Calculations on the (100) surface of ordered PbSe₀.₂Te₀.₈ in C2/m (13.2-Å-thick slab) with PBE yield a specific surface energy of 0.29 J/m2.